## NbCr3C4 (space group Pm-3m)
HSE results
volume: 9.7 Å³ per atom

## Al2 In3 N2 Sb3 (space group R3m, rhombohedral)
HSE results
remark: doubtful: it includes the strain energy of another functional's geometry
formation energy: 0.10 eV per atom